Computed values

We ran PBE on Cd5SeTe4 (space group C2/m) and found that its ⟨dNN⟩ (Cd site, 6-fold coordination) is 3.024 Å.